PBEsol gives K2NiO2 in I4/mmm, No. 139 (-1% isotropic strain within the (001) plane) an out-of-plane strain ε⊥ for the (001) orientation of 0.492 %.

PBEsol predicts that Hf3ZrO8 in P-42m (-2.4% biaxial strain in the (001) plane) has an out-of-plane strain ε⊥ for the (001) orientation of 1.188 %.

PBEsol gives BaSrIrO4 in I4mm, No. 107 (+0.8% isotropic strain within the (001) plane) an out-of-plane strain ε⊥ for the (001) orientation of -0.440 %.

PBE predicts that Fe3C2 in I4/mmm (+1% biaxial strain in the (001) plane) has an out-of-plane strain ε⊥ for the (001) orientation of -0.540 %.

PBEsol predicts that In2GaAlSb4 in P-4m2 (+1.2% biaxial strain in the (001) plane) has an out-of-plane strain ε⊥ for the (001) orientation of -1.187 %.

r2SCAN predicts that TaNb3C2N2 in I4/mmm, No. 139 (-1% isotropic strain within the (001) plane) has an out-of-plane strain ε⊥ for the (001) orientation of 0.409 %.

PBE predicts that NiCu2Al in P2/m, No. 10 (-1% isotropic strain within the (001) plane) (remark: doubtful) has an out-of-plane strain ε⊥ for the (001) orientation of 0.745 %.

PBE predicts that rutile HfO2 in P4_2/mnm, No. 136 (-3% isotropic strain within the (001) plane) has an out-of-plane strain ε⊥ for the (001) orientation of 2.060 %.

r2SCAN gives TiWRu2 in P4/mmm (-1.5% biaxial strain in the (001) plane) an out-of-plane strain ε⊥ for the (001) orientation of 1.743 %.

r2SCAN gives ThNi2Ge2 in I4/mmm (-0.75% biaxial strain in the (001) plane) an out-of-plane strain ε⊥ for the (001) orientation of 0.738 %.

PBE gives RbBa4Sb3O in I4/mcm, No. 140 (+1% isotropic strain within the (001) plane) an out-of-plane strain ε⊥ for the (001) orientation of -0.595 %.

PBEsol predicts that SrMnCoAs2 in I-4m2, No. 119 (-0.8% isotropic strain within the (001) plane) (remark: doubtful) has an out-of-plane strain ε⊥ for the (001) orientation of 1.832 %.

PBEsol gives HfCoNiSi2 in I-4m2 (+2.4% biaxial strain in the (001) plane) an out-of-plane strain ε⊥ for the (001) orientation of -2.429 %.

PBEsol gives MnFeNi in I4mm (+0.75% biaxial strain in the (001) plane) an out-of-plane strain ε⊥ for the (001) orientation of -3.048 %.